Relaxed structures from a DFT study of a C vacancy near the interface of nitrided SiO2 on the polar faces of 4H-SiC

They can include metastable forms and reference structures, such as a clean host or a free molecule. Learned potentials proposed many of the starting structures, and made any amorphous part.

A periodic cell (C82H3N13O62Si122), relaxed in r2SCAN:
282
Lattice="11.0972 0 0 -0.4268 11.089 0 -0.4669 -0.38 26.8402" pbc="T T T"
C 7.993 0.73 0.548
C 2.034 2.092 0.713
C 3.291 7.327 0.71
C 0.214 7.984 0.702
C 10.134 2.97 0.797
C 6.35 6.551 0.762
N 5.014 1.41 0.925
C 1.222 5.096 0.863
N 8.391 8.821 0.91
N 5.418 9.597 0.871
N 2.458 10.284 0.948
N 10.553 11.003 0.906
N 7.101 3.639 0.974
N 4.201 4.325 0.971
N 9.258 5.856 1.014
Si 9.734 1.165 1.311
Si 5.035 7.887 1.29
Si 10.062 9.326 1.32
Si 7.114 10.04 1.267
Si 1.585 0.358 1.366
Si 6.689 1.932 1.354
Si 3.767 2.626 1.357
Si 0.771 3.369 1.419
Si 8.783 4.166 1.434
Si 5.85 4.812 1.437
Si 2.95 5.553 1.431
Si 8.06 7.11 1.415
Si 1.997 8.591 1.354
Si 4.149 10.789 1.363
Si -0.151 6.285 1.473
C 9.69 1.162 3.213
C 6.72 1.883 3.247
C 3.726 2.634 3.249
C 5 7.808 3.207
C 10.146 9.283 3.245
C 7.136 10.06 3.199
C 4.151 10.763 3.248
C 1.59 0.425 3.254
C 0.753 3.377 3.283
C 8.837 4.116 3.301
C 5.866 4.865 3.302
C 2.887 5.605 3.298
C -0.112 6.327 3.322
C 7.992 7.092 3.29
C 1.99 8.547 3.261
Si 6.28 0.168 3.888
Si 3.305 0.912 3.875
Si 0.305 1.649 3.87
Si 8.418 2.378 3.896
Si 5.443 3.125 3.892
Si 2.461 3.867 3.905
Si 10.551 4.6 3.916
Si 7.567 5.36 3.925
Si 4.59 6.096 3.908
Si 1.594 6.828 3.92
Si 9.702 7.578 3.921
Si 6.706 8.327 3.87
Si 3.715 9.04 3.877
Si 0.738 9.812 3.93
Si 8.844 10.519 3.862
C 3.34 0.935 5.748
C 0.29 1.679 5.745
C 6.272 0.154 5.796
C 8.428 2.362 5.795
C 5.467 3.13 5.777
C 2.455 3.869 5.789
C 10.543 4.615 5.789
C 7.571 5.352 5.805
C 4.586 6.089 5.796
C 1.586 6.835 5.809
C 9.703 7.581 5.806
C 6.698 8.304 5.779
C 3.71 9.032 5.786
C 8.841 10.504 5.771
C 0.754 9.86 5.886
Si 9.72 1.122 6.402
Si 6.72 1.873 6.417
Si 3.769 2.648 6.384
Si 0.725 3.392 6.382
Si 8.839 4.1 6.405
Si 5.866 4.852 6.421
Si 2.878 5.595 6.415
Si -0.129 6.334 6.415
Si 7.988 7.075 6.425
Si 4.994 7.808 6.424
Si 10.13 9.301 6.445
Si 7.127 10.017 6.415
Si 4.121 10.757 6.419
Si 1.646 0.608 6.463
Si 2.007 8.558 6.453
C 9.8 1.056 8.287
C 6.726 1.841 8.307
C 3.775 2.629 8.258
C 0.721 3.366 8.258
C 8.828 4.067 8.278
C 5.853 4.825 8.309
C 2.877 5.561 8.293
C -0.145 6.288 8.291
C 7.973 7.035 8.318
C 4.979 7.781 8.317
C 1.982 8.47 8.344
C 10.097 9.216 8.333
C 7.1 9.993 8.312
C 4.015 10.742 8.323
Si 2.033 2.055 8.653
Si 8.028 0.605 8.941
Si 4.986 1.356 8.931
Si 10.109 2.816 8.86
Si 7.129 3.58 8.932
Si 4.148 4.33 8.939
Si 1.164 5.09 8.887
Si 9.259 5.785 8.935
Si 6.267 6.544 8.948
Si 3.282 7.266 8.97
Si 0.27 7.977 8.967
Si 8.387 8.755 8.958
Si 5.364 9.502 8.957
Si -0.424 10.847 9.037
Si 2.251 10.177 9.056
C 2.021 1.979 10.619
C 10.077 2.804 10.708
C 1.161 5.071 10.747
C 7.987 0.608 10.836
C 4.989 1.334 10.825
C 7.13 3.573 10.827
C 4.135 4.297 10.847
C 9.263 5.774 10.838
C 6.264 6.522 10.845
C -0.131 -0.146 10.909
C 3.272 7.24 10.876
C 0.269 7.983 10.879
C 8.399 8.75 10.85
C 5.4 9.464 10.854
C 2.414 10.177 10.934
Si 0.736 3.278 11.101
Si 6.693 1.847 11.439
Si 3.683 2.552 11.412
Si 8.859 4.034 11.433
Si 7.979 7.017 11.449
Si 1.577 0.354 11.52
Si 9.699 1.116 11.451
Si 5.855 4.794 11.477
Si 2.838 5.506 11.491
Si -0.127 6.237 11.494
Si 4.976 7.728 11.502
Si 1.973 8.447 11.525
Si 10.101 9.234 11.514
Si 7.11 9.975 11.465
Si 4.133 10.698 11.479
C 0.753 3.269 12.837
C 9.719 1.143 13.348
C 6.678 1.855 13.31
C 3.676 2.569 13.34
C 7.992 7.025 13.315
C 8.9 4.017 13.351
C 5.899 4.802 13.392
C 2.822 5.468 13.431
C -0.13 6.212 13.448
C 4.963 7.697 13.424
C 1.96 8.443 13.403
C 10.103 9.272 13.417
C 7.103 9.982 13.354
C 4.133 10.684 13.37
C 1.587 0.384 13.509
Si 0.356 1.804 13.895
Si 8.4 2.332 13.931
Si 2.213 3.696 13.87
Si -0.368 4.339 13.87
Si 7.66 5.296 13.931
Si 3.679 8.954 13.947
Si 6.25 0.134 13.959
Si 3.328 0.859 14.013
Si 5.41 3.098 13.977
Si 9.671 7.541 13.977
Si 6.694 8.234 13.984
Si 8.797 10.525 13.962
Si 4.549 5.936 14.056
Si 1.563 6.69 14.102
Si 0.711 9.708 14.092
C 0.732 3.272 15.168
O 7.956 5.409 15.548
H 6.706 8.229 15.466
O 3.631 0.955 15.638
O 8.379 2.175 15.573
O 3.485 8.915 15.572
O 8.545 10.718 15.598
N 6.295 0.393 15.703
N 5.357 3.088 15.742
O 4.554 5.671 15.7
N 9.505 7.733 15.689
N 0.731 9.397 15.841
N 1.63 6.76 15.882
Si 7.916 0.739 16.206
Si 5.05 1.452 16.299
H 0.707 3.26 16.256
Si 2.131 8.405 16.31
Si 8.988 6.275 16.448
Si 5.005 4.481 16.731
O 10.361 5.405 16.726
Si -0.628 8.741 16.719
Si 0.611 6.223 17.202
O 6.113 5.153 17.724
O 0.027 7.653 17.745
O 7.916 0.863 17.784
O 3.902 3.921 17.825
O 8.222 6.734 17.765
O 2.59 8.391 17.837
O 9.749 9.656 17.845
O 4.905 1.513 17.917
Si 6.867 6.33 18.534
O 1.161 5.635 18.634
O 5.957 7.665 18.695
O 0.276 0.627 18.819
Si 3.986 2.584 18.753
O 2.506 1.975 18.956
Si 10.003 10.452 19.225
Si 7.617 0.378 19.287
O 6.023 10.334 19.327
Si 2.467 8.84 19.369
O 2.074 10.409 19.372
Si 1.716 0.726 19.562
Si 5.535 8.829 19.745
O 8.998 -0.253 19.799
O 7.423 5.805 19.951
Si 0.677 6.37 20.041
O 3.947 8.765 20.004
O 7.406 1.729 20.146
O 10.135 6.215 20.125
O 1.427 7.83 20.107
O 4.608 2.812 20.219
O -0.382 9.799 20.569
Si 8.798 5.52 20.762
O 8.924 3.892 20.869
O 6.23 8.447 21.148
O 1.41 0.86 21.162
Si 7.91 2.712 21.344
O 1.183 5.655 21.41
Si 5.117 2.631 21.74
Si 0.203 10.675 21.83
O 6.539 3.396 21.896
O 5.428 1.089 22.154
O 8.571 6.14 22.229
O 7.585 10.437 22.164
O 8.64 1.845 22.506
Si 6.598 9.214 22.506
O 10.518 0.053 22.77
O 3.981 3.147 22.752
O 1.258 9.917 22.802
Si 8.964 0.336 23.005
Si 1.29 5.801 23.012
O 5.298 9.82 23.246
Si 5.276 0.252 23.532
Si 7.729 6.623 23.499
O 2.347 6.942 23.452
O 7.332 8.175 23.457
O 1.829 4.395 23.572
O 6.396 5.718 23.673
O -0.098 6.157 23.747
O 3.715 0.247 23.869
Si 3.188 3.683 24.045
Si 2.032 10.379 24.158
O 8.623 0.023 24.574
O 4.589 7.338 24.699
O 6.142 0.88 24.772
O 4.202 4.7 24.79
Si 5.298 5.883 24.837
O 8.633 6.559 24.817
Si 2.992 7.549 24.797
O 2.575 9.084 24.935
O 1.5 0.153 25.124
O 2.658 2.548 25.07
Si 10.124 6.08 25.108
O -0.05 2.188 25.206
O 8.273 2.385 25.345
Si 7.603 0.883 25.512
O 9.979 4.495 25.466
Si 1.426 1.676 25.679
Si 9.735 2.935 25.819
O 2.525 6.74 26.134
O -0.293 7.181 26.13
O 6.137 5.896 26.212
H 0.802 4.731 26.613

A periodic cell (C82H3N13O62Si122, charge +1, net moment 1 μB), relaxed in r2SCAN:
282
Lattice="11.0972 0 0 -0.4268 11.089 0 -0.4669 -0.38 26.8402" pbc="T T T"
C 7.989 0.717 0.546
C 2.03 2.076 0.713
C 3.288 7.308 0.7
C 0.21 7.966 0.691
C 10.132 2.955 0.796
C 6.346 6.532 0.756
N 5.009 1.394 0.926
C 1.219 5.077 0.864
N 8.383 8.805 0.901
N 5.411 9.584 0.87
N 2.454 10.267 0.948
N 10.548 10.988 0.904
N 7.097 3.623 0.975
N 4.197 4.304 0.975
N 9.254 5.84 1.013
Si 9.73 1.152 1.302
Si 6.686 1.917 1.347
Si 5.032 7.87 1.276
Si 1.994 8.571 1.337
Si 10.054 9.307 1.301
Si 7.109 10.026 1.254
Si 1.581 0.343 1.353
Si 3.761 2.608 1.352
Si 0.766 3.35 1.416
Si 8.78 4.15 1.427
Si 5.846 4.795 1.433
Si 2.947 5.535 1.424
Si 8.054 7.093 1.405
Si 4.145 10.774 1.355
Si -0.155 6.267 1.464
C 9.686 1.148 3.214
C 6.715 1.87 3.245
C 4.996 7.79 3.2
C 1.991 8.523 3.248
C 10.136 9.262 3.23
C 7.132 10.044 3.192
C 4.146 10.748 3.249
C 1.584 0.403 3.251
C 3.72 2.613 3.255
C 0.749 3.356 3.288
C 8.834 4.102 3.3
C 5.861 4.847 3.302
C 2.884 5.585 3.296
C -0.116 6.307 3.319
C 7.986 7.075 3.284
Si 8.839 10.502 3.848
Si 6.279 0.154 3.878
Si 3.298 0.892 3.869
Si 0.3 1.628 3.863
Si 8.412 2.366 3.888
Si 5.436 3.108 3.891
Si 2.458 3.85 3.903
Si 10.547 4.581 3.914
Si 7.562 5.345 3.919
Si 4.587 6.08 3.901
Si 1.592 6.806 3.909
Si 9.696 7.557 3.908
Si 6.702 8.312 3.859
Si 3.714 9.021 3.863
Si 0.729 9.776 3.889
C 6.273 0.146 5.789
C 3.319 0.906 5.773
C 0.291 1.646 5.764
C 8.42 2.356 5.789
C 5.45 3.111 5.782
C 2.451 3.852 5.792
C 10.546 4.592 5.795
C 7.565 5.337 5.803
C 4.583 6.076 5.793
C 1.586 6.815 5.804
C 9.697 7.559 5.799
C 6.697 8.292 5.774
C 3.711 9.017 5.778
C 0.741 9.803 5.84
C 8.837 10.491 5.761
Si 1.612 0.488 6.36
Si 9.697 1.113 6.39
Si 6.713 1.866 6.412
Si 3.751 2.631 6.39
Si 0.732 3.369 6.387
Si 8.836 4.092 6.403
Si 5.86 4.838 6.417
Si 2.879 5.581 6.409
Si -0.128 6.319 6.409
Si 7.983 7.061 6.417
Si 4.996 7.793 6.416
Si 2.013 8.533 6.429
Si 10.117 9.278 6.42
Si 7.126 10.005 6.405
Si 4.136 10.737 6.408
C 9.749 1.08 8.277
C 6.719 1.85 8.305
C 3.756 2.609 8.268
C 0.725 3.34 8.267
C 8.828 4.076 8.278
C 5.85 4.82 8.308
C 2.876 5.56 8.291
C -0.138 6.295 8.288
C 7.979 7.038 8.314
C 4.986 7.777 8.312
C 1.989 8.496 8.328
C 10.113 9.236 8.315
C 7.112 9.992 8.305
C 4.074 10.737 8.314
Si 2.043 2.098 8.787
Si 8 0.612 8.944
Si 5 1.361 8.941
Si 10.095 2.829 8.868
Si 7.13 3.586 8.937
Si 4.148 4.332 8.947
Si 1.166 5.094 8.893
Si 9.263 5.792 8.937
Si 6.27 6.542 8.948
Si 3.291 7.267 8.968
Si 0.28 7.993 8.966
Si 8.392 8.758 8.954
Si 5.397 9.489 8.958
Si 2.398 10.167 9.031
Si -0.549 10.904 9.008
C 2.029 2.011 10.676
C 10.079 2.817 10.713
C 1.163 5.083 10.749
C 7.989 0.617 10.836
C 4.993 1.347 10.83
C 7.134 3.582 10.83
C 9.267 5.784 10.837
C 6.269 6.53 10.843
C 8.407 8.761 10.843
C -0.118 -0.125 10.877
C 4.14 4.308 10.851
C 3.275 7.251 10.87
C 0.274 7.995 10.87
C 5.408 9.471 10.852
C 2.42 10.201 10.903
Si 0.727 3.305 11.13
Si 6.699 1.86 11.448
Si 3.701 2.572 11.444
Si 8.86 4.048 11.443
Si 7.983 7.027 11.45
Si 1.583 0.37 11.525
Si 9.699 1.134 11.455
Si 5.861 4.805 11.485
Si 2.841 5.518 11.498
Si -0.126 6.25 11.499
Si 4.982 7.735 11.507
Si 1.976 8.459 11.516
Si 10.108 9.245 11.505
Si 7.116 9.983 11.47
Si 4.147 10.713 11.482
C 0.749 3.29 12.858
C 9.724 1.152 13.346
C 6.683 1.866 13.314
C 7.996 7.038 13.311
C 3.683 2.585 13.355
C 8.902 4.029 13.358
C 5.902 4.813 13.395
C 2.824 5.481 13.432
C -0.127 6.227 13.448
C 4.966 7.705 13.423
C 1.965 8.46 13.389
C 10.109 9.289 13.403
C 7.107 9.991 13.353
C 4.137 10.694 13.364
C 1.592 0.394 13.499
Si 0.359 1.816 13.904
Si 8.404 2.341 13.938
Si 2.216 3.712 13.886
Si -0.369 4.356 13.891
Si 7.663 5.31 13.936
Si 3.683 8.963 13.946
Si 6.255 0.144 13.964
Si 3.334 0.87 14.017
Si 5.419 3.11 13.993
Si 9.674 7.557 13.976
Si 6.697 8.244 13.987
Si 8.801 10.534 13.963
Si 4.551 5.944 14.064
Si 1.566 6.707 14.103
Si 0.716 9.719 14.091
C 0.736 3.28 15.184
O 7.957 5.429 15.548
H 6.708 8.237 15.467
O 3.635 0.959 15.638
O 8.387 2.178 15.575
O 3.485 8.929 15.566
O 8.55 10.725 15.594
N 6.298 0.399 15.702
O 4.551 5.671 15.701
N 9.504 7.755 15.683
N 5.366 3.094 15.751
N 0.735 9.41 15.833
N 1.635 6.776 15.875
Si 7.921 0.743 16.213
Si 5.053 1.456 16.307
H 0.715 3.261 16.273
Si 2.135 8.419 16.314
Si 8.989 6.297 16.449
Si 5.01 4.487 16.742
O 10.364 5.424 16.708
Si -0.626 8.759 16.717
Si 0.614 6.237 17.198
O 6.123 5.164 17.719
O 0.031 7.667 17.734
O 7.914 0.863 17.788
O 3.909 3.923 17.831
O 8.224 6.754 17.764
O 2.597 8.401 17.837
O 9.755 9.675 17.839
O 4.905 1.514 17.92
Si 6.872 6.34 18.538
O 1.163 5.642 18.623
O 5.957 7.67 18.697
O 0.277 0.638 18.828
Si 3.989 2.586 18.763
O 2.509 1.981 18.963
Si 10.007 10.46 19.23
Si 7.618 0.378 19.295
O 6.022 10.336 19.332
Si 2.469 8.845 19.373
O 2.074 10.412 19.369
Si 1.719 0.73 19.571
O 8.998 -0.256 19.801
Si 5.536 8.831 19.751
O 7.432 5.804 19.947
Si 0.682 6.368 20.039
O 3.947 8.767 20.009
O 10.142 6.211 20.122
O 1.429 7.829 20.102
O 7.411 1.73 20.151
O 4.618 2.811 20.224
O -0.378 9.798 20.567
Si 8.804 5.518 20.761
O 8.928 3.891 20.874
O 1.418 0.855 21.172
O 6.232 8.444 21.151
Si 7.917 2.71 21.351
O 1.193 5.648 21.403
Si 5.123 2.624 21.745
Si 0.207 10.668 21.833
O 6.545 3.389 21.908
O 5.429 1.079 22.156
O 8.574 6.142 22.226
O 7.585 10.433 22.167
O 8.648 1.841 22.51
Si 6.6 9.209 22.509
O 10.523 0.043 22.775
O 3.983 3.135 22.756
O 1.26 9.903 22.804
Si 8.969 0.33 23.004
Si 1.297 5.789 23.005
O 5.299 9.811 23.252
O 2.357 6.926 23.448
Si 5.273 0.241 23.532
Si 7.728 6.619 23.495
O 7.334 8.172 23.463
O 1.828 4.383 23.57
O 6.394 5.715 23.668
O -0.094 6.147 23.739
O 3.713 0.234 23.875
Si 3.187 3.673 24.044
Si 2.032 10.363 24.159
O 8.626 0.018 24.576
O 4.59 7.328 24.722
O 6.137 0.872 24.776
O 4.2 4.69 24.793
Si 5.299 5.87 24.834
O 8.633 6.542 24.815
Si 2.992 7.534 24.795
O 2.57 9.068 24.941
O 1.502 0.137 25.131
O 2.656 2.54 25.075
Si 10.125 6.067 25.094
O -0.053 2.171 25.206
O 8.267 2.38 25.35
Si 7.599 0.876 25.503
O 9.986 4.484 25.468
Si 1.425 1.663 25.672
Si 9.733 2.924 25.812
O 2.515 6.718 26.129
O -0.293 7.163 26.125
O 6.141 5.869 26.211
H 0.796 4.707 26.614

A periodic cell (C82H3N13O62Si122, charge +1, net moment 1 μB), relaxed in r2SCAN:
282
Lattice="11.0972 0 0 -0.4268 11.089 0 -0.4669 -0.38 26.8402" pbc="T T T"
C 7.97 0.701 0.541
C 2.012 2.057 0.715
C 3.271 7.286 0.695
C 0.194 7.947 0.684
C 10.115 2.939 0.794
C 6.326 6.512 0.756
N 4.988 1.375 0.931
C 1.202 5.058 0.864
N 8.357 8.786 0.889
N 5.386 9.568 0.877
N 2.434 10.248 0.948
N 10.528 10.969 0.897
N 7.08 3.606 0.975
N 4.177 4.277 0.986
N 9.236 5.823 1.01
Si 7.087 10.009 1.25
Si 9.711 1.135 1.297
Si 6.666 1.9 1.346
Si 5.012 7.851 1.277
Si 1.979 8.548 1.329
Si 10.03 9.286 1.286
Si 1.56 0.323 1.35
Si 3.739 2.582 1.365
Si 0.75 3.331 1.418
Si 8.763 4.135 1.425
Si 5.827 4.774 1.436
Si 2.93 5.513 1.427
Si 8.033 7.074 1.401
Si 4.12 10.759 1.365
Si -0.172 6.248 1.462
C 9.663 1.132 3.207
C 6.692 1.855 3.242
C 4.979 7.771 3.2
C 1.979 8.497 3.233
C 10.108 9.235 3.208
C 7.11 10.028 3.186
C 1.556 0.376 3.25
C 3.694 2.583 3.275
C 0.733 3.334 3.29
C 8.819 4.087 3.297
C 5.841 4.824 3.306
C 2.868 5.563 3.299
C -0.131 6.285 3.318
C 7.965 7.055 3.279
C 4.119 10.736 3.265
Si 8.819 10.485 3.835
Si 6.26 0.141 3.877
Si 3.255 0.864 3.901
Si 0.276 1.607 3.86
Si 8.388 2.354 3.88
Si 5.411 3.086 3.899
Si 2.439 3.829 3.912
Si 10.535 4.559 3.918
Si 7.543 5.326 3.918
Si 4.571 6.061 3.904
Si 1.579 6.787 3.908
Si 9.675 7.532 3.898
Si 6.685 8.295 3.856
Si 3.697 9.003 3.864
Si 0.703 9.734 3.856
C 8.82 10.477 5.748
C 6.256 0.14 5.784
C 3.236 0.863 5.845
C 0.26 1.621 5.761
C 8.391 2.355 5.775
C 5.414 3.087 5.792
C 2.437 3.835 5.802
C 10.544 4.566 5.805
C 7.547 5.319 5.802
C 4.572 6.063 5.795
C 1.581 6.798 5.806
C 9.675 7.525 5.788
C 6.685 8.28 5.77
C 3.701 9.005 5.778
C 0.702 9.721 5.772
Si 1.481 0.361 6.349
Si 9.655 1.113 6.372
Si 6.694 1.861 6.413
Si 3.713 2.604 6.415
Si 0.731 3.333 6.401
Si 8.826 4.084 6.402
Si 5.843 4.821 6.419
Si 2.87 5.568 6.413
Si -0.133 6.301 6.407
Si 7.967 7.044 6.413
Si 4.988 7.782 6.416
Si 2.004 8.522 6.421
Si 10.091 9.242 6.393
Si 7.113 9.996 6.4
Si 4.128 10.724 6.419
C 9.674 1.115 8.252
C 6.718 1.868 8.306
C 3.754 2.603 8.294
C 0.759 3.273 8.285
C 8.839 4.089 8.277
C 5.853 4.821 8.311
C 2.88 5.575 8.296
C -0.119 6.298 8.287
C 7.984 7.042 8.309
C 4.995 7.781 8.312
C 1.998 8.575 8.325
C 10.12 9.241 8.286
C 7.134 9.993 8.298
C 4.171 10.738 8.315
Si 10.934 -0.115 8.859
Si 7.982 0.625 8.937
Si 5.026 1.374 8.95
Si 2.105 2.052 8.93
Si 10.098 2.834 8.866
Si 7.142 3.596 8.939
Si 1.181 5.081 8.896
Si 9.276 5.805 8.934
Si 6.277 6.545 8.948
Si 8.409 8.767 8.941
Si 4.154 4.342 8.959
Si 3.295 7.3 8.967
Si 0.302 8.021 8.955
Si 5.439 9.488 8.957
Si 2.511 10.272 9.029
C 10.098 2.837 10.711
C -0.07 -0.092 10.786
C 8.005 0.632 10.829
C 5.011 1.366 10.841
C 2.059 2.06 10.768
C 7.151 3.599 10.832
C 1.177 5.101 10.752
C 9.284 5.802 10.834
C 6.286 6.546 10.842
C 8.43 8.781 10.83
C 4.158 4.328 10.862
C 3.291 7.272 10.868
C 0.297 8.015 10.857
C 5.431 9.484 10.854
C 2.451 10.229 10.904
Si 0.737 3.335 11.158
Si 9.728 1.147 11.424
Si 8.877 4.067 11.444
Si 8.002 7.048 11.443
Si 1.607 0.391 11.526
Si 6.721 1.876 11.453
Si 3.732 2.601 11.482
Si 5.88 4.823 11.489
Si 2.856 5.539 11.502
Si -0.11 6.273 11.495
Si 5 7.751 11.507
Si 1.997 8.486 11.507
Si 10.138 9.278 11.463
Si 7.138 9.999 11.466
Si 4.173 10.73 11.491
C 0.753 3.324 12.881
C 9.747 1.166 13.322
C 6.703 1.883 13.317
C 8.013 7.059 13.304
C 7.127 10.008 13.348
C 3.706 2.61 13.383
C 8.918 4.05 13.359
C 5.919 4.832 13.399
C 2.838 5.503 13.435
C -0.112 6.253 13.445
C 4.983 7.723 13.424
C 1.982 8.484 13.382
C 10.131 9.318 13.374
C 4.158 10.713 13.371
C 1.607 0.415 13.5
Si 0.373 1.838 13.908
Si 8.427 2.357 13.928
Si 2.228 3.736 13.901
Si -0.359 4.383 13.91
Si 7.678 5.332 13.933
Si 3.699 8.982 13.946
Si 8.822 10.553 13.948
Si 6.277 0.161 13.965
Si 3.353 0.888 14.025
Si 5.443 3.129 14.006
Si 9.691 7.586 13.96
Si 6.715 8.263 13.983
Si 4.566 5.962 14.067
Si 1.581 6.732 14.099
Si 0.732 9.741 14.083
C 0.748 3.299 15.203
O 7.966 5.457 15.544
H 6.726 8.257 15.463
O 3.658 0.97 15.646
O 8.42 2.188 15.565
O 3.498 8.946 15.566
O 8.579 10.742 15.582
N 6.324 0.414 15.704
O 4.562 5.679 15.703
N 9.516 7.787 15.668
N 5.396 3.105 15.762
N 0.747 9.433 15.826
N 1.646 6.799 15.872
Si 7.949 0.757 16.207
Si 5.078 1.467 16.313
H 0.729 3.274 16.291
Si 2.144 8.442 16.311
Si 8.999 6.329 16.439
Si 5.027 4.498 16.747
O 10.371 5.452 16.696
Si -0.616 8.786 16.709
Si 0.622 6.261 17.191
O 6.142 5.177 17.715
O 0.038 7.691 17.727
O 7.942 0.876 17.783
O 3.926 3.933 17.836
O 8.236 6.784 17.757
O 2.601 8.426 17.835
O 9.761 9.698 17.832
O 4.923 1.524 17.927
Si 6.886 6.358 18.53
O 1.166 5.66 18.614
O 5.963 7.681 18.685
O 0.289 0.652 18.83
Si 4.003 2.595 18.766
O 2.522 1.989 18.967
Si 10.015 10.475 19.227
Si 7.629 0.389 19.288
O 6.035 10.345 19.318
Si 2.477 8.857 19.375
O 2.084 10.424 19.383
Si 1.728 0.742 19.577
Si 5.545 8.841 19.741
O 9.009 -0.241 19.803
O 7.444 5.819 19.938
Si 0.689 6.377 20.036
O 3.957 8.778 20.004
O 7.412 1.738 20.145
O 10.148 6.22 20.123
O 1.438 7.837 20.101
O 4.624 2.821 20.229
O -0.372 9.806 20.561
Si 8.81 5.523 20.758
O 8.93 3.895 20.867
O 6.244 8.448 21.137
O 1.419 0.863 21.178
Si 7.922 2.714 21.348
O 1.199 5.648 21.395
Si 5.129 2.622 21.749
Si 0.209 10.67 21.831
O 6.551 3.388 21.913
O 5.432 1.075 22.15
O 8.57 6.136 22.225
O 7.587 10.432 22.165
O 8.654 1.84 22.505
Si 6.602 9.207 22.501
O 10.524 0.041 22.775
O 3.989 3.123 22.765
O 1.257 9.897 22.799
Si 8.97 0.329 23.002
Si 1.294 5.779 22.998
O 5.297 9.804 23.239
O 2.348 6.92 23.447
Si 5.269 0.233 23.522
Si 7.721 6.613 23.491
O 7.329 8.166 23.457
O 1.827 4.371 23.557
O 6.387 5.709 23.667
O -0.1 6.128 23.731
O 3.709 0.225 23.864
Si 3.182 3.662 24.044
Si 2.029 10.354 24.155
O 8.622 0.014 24.573
O 4.584 7.32 24.721
O 6.127 0.86 24.772
O 4.191 4.682 24.796
Si 5.291 5.861 24.832
O 8.627 6.535 24.811
Si 2.985 7.524 24.793
O 2.566 9.059 24.939
O 1.499 0.128 25.127
O 2.644 2.534 25.076
Si 10.117 6.051 25.085
O -0.065 2.157 25.207
O 8.252 2.37 25.349
Si 7.588 0.865 25.5
O 9.972 4.47 25.462
Si 1.415 1.651 25.672
Si 9.721 2.911 25.81
O 2.507 6.701 26.122
O -0.297 7.142 26.119
O 6.129 5.854 26.212
H 0.782 4.686 26.614
